Calculated properties

r²SCAN+rVV10 gives single Sc atom on freestanding 1T-PtS2 monolayer with one S vacancy in the top S layer (adsorbed from above) (remark: this method missed its lab check) a height above the sheet's mid-plane of 1.40 Å.
r²SCAN+rVV10 predicts that one Br atom on free-standing monolayer 1H-MoS2 with O in place of one S of the upper face (where it lands from above) has a height above the sheet's mid-plane of 3.63 Å, a Bader charge of Br of -0.16 e, a magnetic moment in the PAW sphere of Br of 0.50 μB, a shortest distance from the guest Br to the sheet's O of 2.57 Å, a largest displacement of an atom of the sheet of 0.01 Å and a net spin moment of 1 μB.